Simulation summary

We ran r²SCAN with spin–orbit coupling on SrCu₂GeS₄ (P3₂21) and found that its intrinsic electron or hole concentration at 900 K is 1.5e+16 cm^-3.
We ran r²SCAN with spin–orbit coupling on CuZn2AlSe4 (I-42m) and found that its intrinsic electron or hole concentration at 900 K is 5.2e+15 cm^-3.